Computed values

crystal; space group; system; method; remark; result
LaRhNiSnSb; #129; -; HSE; -; density of states within about 0.2 eV of the Fermi level 0.350 states/eV per atom
MgAg2SiOSe3; #8; -; GGA-PBEsol; -; density of states within about 0.2 eV of the Fermi level 0.052 states/eV per atom
LaCoSb (lanthanum cobalt antimonide); #109; -; GGA-PBEsol; -; "density of states within about 0.2 eV of the Fermi level 1.075 states/eV per atom; shear modulus (Hill average) 17.54 GPa; Young's modulus (Hill average) 49.57 GPa; elastic constant C11 124.6 GPa; elastic constant C12 61.82 GPa; elastic constant C13 90.29 GPa"
GeS; #74; -; vdW-DF-cx; -; density of states within about 0.2 eV of the Fermi level 0.096 states/eV per atom
Hf6ZrTiN2; P4/mmm; -; AM05; -; density of states within about 0.2 eV of the Fermi level 0.870 states/eV per atom
Hf5Pt4Au intermetallic; #123; -; LDA; -; density of states within about 0.2 eV of the Fermi level 0.877 states/eV per atom
MnFe5CoNi intermetallic; #71; -3% equibiaxial strain in (001); GGA-PBEsol; -; "density of states within about 0.2 eV of the Fermi level 1.235 states/eV per atom; spin polarisation near the Fermi level -3.93 %; largest spin moment on one atom 2.354 μB; mean in-plane stress, positive in tension -5.310 GPa"
VAg8; I4/mmm; -; LDA; -; "density of states within about 0.2 eV of the Fermi level 0.707 states/eV per atom; spin polarisation near the Fermi level 49.58 %; largest spin moment on one atom 2.823 μB"
Ir; -; +1.5% equibiaxial strain in (110); optB88-vdW; -; "density of states within about 0.2 eV of the Fermi level 1.028 states/eV per atom; mean Fermi velocity 7.235 10⁵ m/s; energy relative to the unstrained cell 13.84 meV/atom; mean in-plane stress, positive in tension 9.668 GPa"
InNi4Ga3 intermetallic; #166; uniaxially strained by +1.5% along [11-20]; r²SCAN; -; "density of states within about 0.2 eV of the Fermi level 0.421 states/eV per atom; energy relative to the unstrained cell 1.000 meV/atom; uniaxial stress, positive in tension 1.664 GPa"
La2Fe2O3S2; I4/mmm; -2.4% uniaxial strain along [110]; r²SCAN; doubtful: the average over energy may be far from the value at the Fermi level itself, and can even change the other way; density of states within about 0.2 eV of the Fermi level 0.255 states/eV per atom
LiScZrCoCu2Al3; #6; -; HSE; -; density of states within about 0.2 eV of the Fermi level 0.522 states/eV per atom
CoNiAs; F-43m; -; TPSS; -; "density of states within about 0.2 eV of the Fermi level 0.774 states/eV per atom; mean Fermi velocity 3.080 10⁵ m/s"
Cu2Te (copper telluride); #129; -; LDA; -; density of states within about 0.2 eV of the Fermi level 0.280 states/eV per atom
CdI2-type TiTe2; -; -; LDA; -; "density of states within about 0.2 eV of the Fermi level 0.479 states/eV per atom; mean Fermi velocity 4.662 10⁵ m/s"
FeIrSe3 (iron iridium selenide); #36; -; r²SCAN; -; density of states within about 0.2 eV of the Fermi level 0.356 states/eV per atom